{"compound": "InGaZnO4 (R3m) with La on 25% of the Zn sites (3.1×10²¹ cm⁻³)", "system": "crystal with Ga and Zn in separate layers, periodic array of neutral dopants, at the undoped r2SCAN lattice, no spin-orbit coupling", "method": "r²SCAN", "remark": "not checked against measurements", "Fermi level relative to the conduction band minimum in the rigid-band model of the undoped host with the same number of electrons [eV]": 1.979, "rigid-band density of states at the Fermi level of the undoped host at the same electron concentration [per eV per cm³]": 3.4e+21}
{"compound": "Σ31 (7-32)[11-2] symmetric tilt grain boundary in CsCl-type RhAl", "method": "RPBE", "remark": "not checked against measurements", "GB energy [J/m²]": 1.385}
{"compound": "reaction Mo((CH3)3CN)2(N(CH3)2)2* + H* → Mo((CH3)3CN)2(N(CH3)2)* + HN(CH3)2* on Mo(110)", "method": "optB88-vdW//rev-vdW-DF2", "remark": "the same calculation in rev-vdW-DF2 missed its lab check; only an estimate, as no saddle converged", "ΔE‡ from the separately adsorbed reactants [eV]": 1.62}
{"compound": "3C-silicon carbide", "system": "titanium-on-silicon substitution (Ti_Si), in its lowest form at each charge", "method": "HSE", "remark": "not checked against measurements", "elastic dipole P at charge 0, with P_ij = P δ_ij (positive for expansion of the host) [eV]": 7.6}
{"compound": "H2S on clean β-Si3N4(0001)", "system": "coverage 0.67 per nm², reacted: split into SH (on Si) and H (on N), 1 S-H bond opened", "method": "rev-vdW-DF2//r²SCAN+rVV10", "remark": "not checked against measurements; the surface is metastable, as it has a lower form; other products may be lower", "energy change on reactive adsorption of the gas-phase molecule (negative if exothermic) [eV]": -3.11}
{"compound": "clean W(110) surface", "system": "reaction MoOCl4 → MoOCl3* + Cl* at a full inhibitor layer of pyridine (bound by pyridine → C5H4N* + ½ H2; 4.7 per nm²), 1.48 nm² cell, gas at 10 Pa", "method": "transition-state theory on r²SCAN+rVV10", "remark": "not checked against measurements; each molecule is taken to wait as the bound ion; the adsorbed precursor is ionized, so this holds only at about one per cell; the inhibitors move aside, over an unknown barrier; with estimated vibrations", "log10 of the forward rate per site in s⁻¹ at 400 °C, ignoring the reverse reaction": 3.8}
{"compound": "N vacancy close to the Si3N4/GaN interface for the two polar orientations of GaN", "system": "6.0 Å into the GaN from interface 2, the N face, (000-1), of GaN against Si3N4, at a site bonded to 4 Ga", "method": "HSE", "remark": "one site in one model", "total spin magnetisation in charge state -1 [Bohr magnetons]": 0.00, "shortest Ga···Ga separation across the vacancy, charge state -1 [Å]": 2.66}
{"compound": "O-deficient, Ca-doped monoclinic ZrO2 (P21/c), 3.12% of cation sites holding Ca and 1.56% of O sites empty for charge neutrality", "system": "clamped to the polar phase's (001) plane at -2% biaxial strain, in its own lowest orientation, one quasi-random Zr31CaO63 cell", "method": "r²SCAN+rVV10", "monoclinic β angle [degrees]": 97.8, "volume per cation site [Å3]": 34.15, "average in-plane normal stress, (σ_1 + σ_2)/2, tension positive [GPa]": -9.5}
{"compound": "amorphous InGaZnO_x (In/Ga/Zn molar ratio 2/1/2)", "system": "In atom (bonded to 6 O; 3.41 Å from the defect) at interstitial H (charge +1; as a hydroxyl; nearest metals In at 2.6 Å, In at 2.7 Å, Zn at 2.7 Å, Zn at 2.8 Å and Zn at 3.0 Å)", "method": "HSE06 on r²SCAN geometries", "remark": "such values missed their lab check, which had only other elements; a learned potential made the glass", "¹¹⁵In quadrupole coupling C_Q (eQV_zz/h) [MHz]": 168}
{"compound": "two-atom system of uncharged S and Ba in free space", "system": "lowest electronic state found, classical scattering by the repulsive part of the potential, by centre-of-mass energy", "method": "scalar-relativistic ωB97M-V", "remark": "not checked against measurements", "transport cross-section σ_tr at E = 100 eV [Å²]": 4.79, "transport cross-section σ_tr at E = 300 eV [Å²]": 2.83, "transport cross-section σ_tr at E = 1000 eV [Å²]": 1.37, "transport cross-section σ_tr at E = 3000 eV [Å²]": 0.658}
{"compound": "alpha-Ga2O3", "space_group": "R-3c", "system": "As on Ga's site", "method": "HSE", "remark": "the host's gap may be too narrow", "(0/+2) transition level above the valence band [eV]": 3.50, "(0/+2) transition level below the conduction band [eV]": 1.14}
{"compound": "clean silicon (001) surface with a 2×1 reconstruction", "system": "reaction Si2H6(g) → Si2H5* + H* (dissociative adsorption; Si2H5 goes to the Si atom and H to the As atom) at the two atoms of one dimer (bare Si and bare As), 2.36 nm² cell", "method": "rev-vdW-DF2//r²SCAN+rVV10", "remark": "r2SCAN+rVV10 missed its lab check on barriers; a lower path may exist", "activation barrier from the adsorbed state [eV]": 1.04, "ΔE‡ measured from the infinitely separated reactants [eV]": 0.42, "energetic span of the reaction path (largest rise from any state to a later one) [eV]": 1.04}
{"compound": "2H-WSe2 (space group P63/mmc) with Ta replacing 3.12% of the W atoms (5.0×10²⁰ cm⁻³)", "system": "bulk layered crystal, periodic array of neutral dopants, at the undoped r2SCAN+rVV10 lattice, no spin-orbit coupling", "method": "TASK on r²SCAN+rVV10 geometries", "remark": "not checked against measurements", "energy of the conduction valley at 0.25 of the way from K to H relative to the band edge (undoped host) [eV]": 0.096, "change on doping in the energy of the conduction valley at 0.25 of the way from K to H relative to the band edge [eV]": 0.016, "depth of the valence valley at K below the valence band edge (undoped host) [eV]": 0.222, "change on doping in the depth of the valence valley at K below the valence band edge [eV]": -0.040}
{"compound": "Ti:HfO2 in the antipolar Pbca phase, 6.25 cation% Ti", "system": "clamped to the polar phase's (111) plane at -1% biaxial strain, in its own lowest orientation, one quasi-random Hf30Ti2O64 cell", "method": "r²SCAN", "remark": "not checked against measurements", "smallest of the three pseudocubic lattice parameters [Å]": 4.975, "b_pc (a_pc ≤ b_pc ≤ c_pc) [Å]": 5.033, "length of the longest pseudocubic cell edge [Å]": 5.205}
{"compound": "gaseous Ta2Br10", "system": "from the crystal with space group C2/m, 3 formula units per primitive cell", "method": "rev-vdW-DF2", "total dipole moment [D]": 0.00, "minimum harmonic wave number [cm^-1]": 31, "average Ta–Br bond length [Å]": 2.543}
{"compound": "gas-phase ligand exchange between MoO2I2 and Al(CH3)3 to form MoO2(CH3)I and Al(CH3)2I", "method": "transition-state theory with Eckart tunneling on PBE0-D3(BJ)//ωB97X-D3(BJ)", "remark": "not checked against measurements; overstated, as the saddle lies below the reactants", "decadic logarithm of the reaction rate constant in cm³ per molecule per second at 100 °C in the high-pressure limit": -10.7, "decadic logarithm of the reaction rate constant in cm³ per molecule per second at 200 °C in the high-pressure limit": -11.7, "decadic logarithm of the reaction rate constant in cm³ per molecule per second at 300 °C in the high-pressure limit": -12.3, "decadic logarithm of the reaction rate constant in cm³ per molecule per second at 400 °C in the high-pressure limit": -12.7}
{"compound": "two-atom system of uncharged C and Al in free space", "system": "lowest electronic state found, spin-unrestricted", "method": "scalar-relativistic Hartree-Fock", "remark": "unlike r2SCAN's", "N_α − N_β at R = 1.5 Å": 3}
{"compound": "bulk CoCl2", "space_group": "R-3m", "system": "etch reaction CoCl2(s) + NMe3(g) → CoCl2(NMe3)(g)", "method": "RPBE//r²SCAN+rVV10", "remark": "only r2SCAN+rVV10 has a lab check's verdict", "overall energy of reaction per atom etched [eV]": -0.09}
{"compound": "reorganized amorphous SiO2 surface with OH termination after HCl adsorption to a coverage of 0.7 nm⁻²", "system": "removal of one surface atom as H2O(g), 1.45 nm² cell", "method": "rev-vdW-DF2//r²SCAN+rVV10", "remark": "not checked against measurements; an upper bound; one patch of a glass that a learned potential made", "removal energy at the easiest site found, with any ligands taken from the surface [eV]": 0.65}
{"compound": "hexagonal CaCdGe", "space_group": "P-62m, #189", "system": "r2SCAN structure", "method": "r²SCAN with spin–orbit coupling + Boltzmann transport with a constant mean free path", "remark": "the same calculation in r2SCAN missed its lab check; its Fermi surface is small, so slight doping could change this greatly; a component's sign depends on the scattering that is assumed", "ordinary low-field Hall coefficient R_H for B ∥ a at 295 K (negative for electrons) [×10⁻¹⁰ m³/C]": -14.4, "295 K low-field ordinary Hall coefficient (B along c, electrons negative, holes positive) [×10⁻¹⁰ m³/C]": -185, "orientationally averaged weak-field ordinary Hall coefficient at 295 K [×10⁻¹⁰ m³/C]": -71.1}
{"compound": "tetragonal (P42/nmc) HfO2 doped with 6.25 at.% Si (cation basis)", "system": "clamped to the polar phase's (111) plane at +3% biaxial strain, in its own lowest orientation, one quasi-random Hf30Si2O64 cell", "method": "GGA-PBEsol", "remark": "not checked against measurements; the tetragonal cell is distorted, and is tetragonal only on average", "average ion-clamped dielectric constant ε_∞": 4.98}
{"compound": "HF2⁻-mediated Si–N bond breaking in the Si(NHSiH3)F2-NHSiH3 cluster model of silicon nitride in water", "system": "3 further explicit waters, etchant at 1 mol/L, associative path", "method": "ωB97M-V/SMD//B3LYP-D4", "remark": "this method missed its lab check; ωB97M-V's Si-N barriers are far below those from measured etch rates", "Gibbs free energy of activation ΔG‡ at 25 °C for the greatest climb from the reactants or any previously reached minimum [kJ/mol]": 28.7, "base-10 logarithm of the per-bond Eyring rate in s⁻¹ at 25 °C and an etchant concentration of 1 mol L⁻¹": 7.8, "log10 k_Eyring (second order, per bond, k in L mol⁻¹ s⁻¹, dilute limit, 25 °C)": 7.8}
{"compound": "gas-phase reaction ZnCl(NEtMe) → ZnCl + NEtMe", "method": "a collision-limit estimate on PBE0-D3(BJ)", "remark": "not checked against measurements", "log10 of an upper bound on the high-pressure rate constant in s⁻¹ at 200 °C": -10.9, "log10 of an upper bound on the high-pressure rate constant in s⁻¹ at 300 °C": -5.7, "log10 of an upper bound on the high-pressure rate constant in s⁻¹ at 400 °C": -2.1}
{"compound": "tetragonal Hf0.5Zr0.5O2 (P42/nmc) whose cation sites are 6.25% Y and 6.25% Gd and whose O sites are 3.12% vacant for charge compensation", "system": "stress-free, one quasi-random Hf14Zr14Y2Gd2O62 cell", "method": "r²SCAN+rVV10", "remark": "the tetragonal cell is distorted, and is tetragonal only on average; nearer to cubic than to tetragonal", "volume per cation site [Å3]": 33.71}